We ran DFT (PBE) on TaNbN2 (space group P-6m2, no. 187) and found that its elastic Debye temperature is 626.9 K.

We ran DFT-LDA on wurtzite aluminium nitride and found that its elastic Debye temperature is 928.1 K. Measurements on it find a Debye temperature of 950 K (hexagonal, from elastic constants, from polycrystalline elastic constants).

When Pd3Fe (space group Pm-3m) (on the lattice of Ni3Fe) is calculated with DFT (PBEsol), the elastic Debye temperature is 557.4 K.

When In4B4As3Sb5 (space group Pmm2) is calculated with PET-OMat-S (machine-learned potential), the elastic Debye temperature is 206.9 K.